Computed values

compound  space group  system  theory  remark  result  measured
ordered HfS0.25Se1.75  Cm, No. 8  +2.4% biaxial strain in the (100) plane  PBE+D3(BJ)  -  hole mass (harmonic mean over directions) 0.441 m_e; energy relative to the unstrained cell 10.67 meV/atom; mean in-plane stress, positive in tension 3.143 GPa  -
SnVTe4  P2/m, No. 10  on the lattice of VPtTe4  vdW-DF-cx  -  density of states within about 0.2 eV of the Fermi level 0.871 states/eV per atom; spin polarisation near the Fermi level 37.50 %; largest spin moment on one atom 1.170 μB  -
AlTiN2  Pmmn, No. 59  -  MACE-MPA-0 (machine-learned potential)  -  shear modulus (Hill average) 159.3 GPa; Young's modulus (Hill average) 393.5 GPa  Ti0.5Al0.5N (alloy): Young's modulus 450 GPa (film, sputtered coating, approximate value, residual stress -1.5 GPa)
ordered GeSe0.5Te0.5  -  2D sheet, -1% uniaxial strain in its plane, at right angles to a shortest lattice vector  LDA  -  hole mass (harmonic mean over directions) 0.167 m_e  -
wurtzite cadmium sulphide  P63mc, No. 186  +2.25% shear strain between [11-20] and [0001]  MACE-MPA-0+D3(BJ) (machine-learned potential)  -  energy relative to the unstrained cell 0.404 meV/atom; shear stress 0.229 GPa  -
SnTiBa2O6  Fm-3m, No. 225  +1.6% biaxial strain in the (001) plane  PBEsol  -  density 6.586 g/cm³; mean distance to the nearest neighbour 2.166 Å; shortest distance from Ti to its first shell of neighbours 1.948 Å; longest distance from Ti to its first shell of neighbours 2.004 Å; strain normal to the (001) plane -1.018 %  -
W2S3Se  Cm  +2% biaxial strain in the (100) plane, other dimensions held  PBE0  -  computed band gap 1.92 eV  -
Sn2HfS3Se3  P3m1, No. 156  on the lattice of TiSn2S3Se3  PBE+D3(BJ)  -  computed smallest direct gap 1.032 eV  -
AlCuCo2  P3m1, No. 156  -  PET-OMat-S (machine-learned potential)  -  bulk modulus 146 GPa  -
In2Cd  Fm-3m, No. 225  -  PBE  -  density of states within about 0.2 eV of the Fermi level 0.396 states/eV per atom; shear modulus (Hill average) 4.82 GPa; Young's modulus (Hill average) 13.76 GPa; elastic constant C11 37.35 GPa; elastic constant C12 28.74 GPa; elastic constant C44 5.19 GPa  -
Mo7RuN8  P-3m1  -0.5% biaxial strain in the (0001) plane  PBEsol  -  volume 9.7 Å³/atom  -
Ru  Fm-3m  -  LDA  -  elastic constant C44 270.0 GPa; Poisson's ratio (Hill average) 0.265; longitudinal speed of sound in a polycrystal 7.054 km/s; transverse speed of sound in a polycrystal 3.987 km/s; elastic Debye temperature 559.6 K  Ru (P63/mmc): longitudinal speed of sound 6530 m/s, or 6.53 km/s; Ru (hcp, P63/mmc): Poisson's ratio 0.25, transverse speed of sound 3740 m/s; Ru (hexagonal, P63/mmc): Debye temperature 600 K (approximate)
Al3Ga3As5Sb  Cm, No. 8  -  GFN1-xTB (tight binding)  without LO-TO splitting  highest zone-center phonon frequency 369 cm-1  -
SnSe2  Ibam  -  r2SCAN+D3(BJ)  -  lattice constant a 6.366 Å; lattice constant b 9.308 Å; lattice constant c 6.652 Å; density 4.662 g/cm³; mean distance to the nearest neighbour 2.553 Å; shortest distance from Se to its first shell of neighbours 2.553 Å  SnSe2 (trigonal, P-3m1): density 6.01 g/cm³
ordered Hf0.75Zr0.25O2  I-42m, No. 121  -  PBE  -  energy relative to the Pmm2 order 0.093 meV/atom  -
InAgAuPd  F-43m, No. 216  +0.75% biaxial strain in the (111) plane  MACE-MPA-0 (machine-learned potential)  -  volume 18.2 Å³/atom  -